Q: What does HSE06 give for Al2ZnW (I-4m2, no. 119) (at 15 GPa) (remark: without LO-TO splitting)?
A: The highest-frequency Γ mode without LO–TO splitting is 409 cm-1.

Task: estimate the LDA result for AlGeTe3 (P-31m) (remark: without LO-TO splitting).
Answer: highest-frequency Γ mode without LO–TO splitting 297 cm-1

Task: estimate the EAM (force field) result for Ni2CuTa4 (Cmmm, no. 65) (remark: without LO-TO splitting).
Answer: highest-frequency Γ mode without LO–TO splitting 332 cm-1

Task: estimate the r2SCAN result for Pd2LaSi (R-3m, no. 166) (remark: without LO-TO splitting).
Answer: highest-frequency Γ mode without LO–TO splitting 297 cm-1

Task: estimate the PBEsol result for Sn4Ge7Si (P3m1) (-3% biaxial strain in the (0001) plane, other dimensions held) (remark: without LO-TO splitting).
Answer: highest-frequency Γ mode without LO–TO splitting 370 cm-1

Q: What does PET-OMat-S (machine-learned potential) give for VWC2 (P-6, no. 174) (remark: without LO-TO splitting)?
A: The highest-frequency Γ mode without LO–TO splitting is 799 cm-1.

Q: What does PET-MAD-S 1.6 (machine-learned potential) give for Hf2Si2TeSe (P4mm, no. 99) (remark: without LO-TO splitting)?
A: The highest-frequency Γ mode without LO–TO splitting is 327 cm-1.

Task: estimate the N12 result for YLiCs2I6 (Fm-3m, no. 225) (remark: without LO-TO splitting).
Answer: highest-frequency Γ mode without LO–TO splitting 173 cm-1